Computed values

## O5TaV (Pnma, no. 62), -3.6% (001) biaxial strain
GGA-PBEsol results
remark: doubtful
hole mass (harmonic mean over directions): 1.844 m_e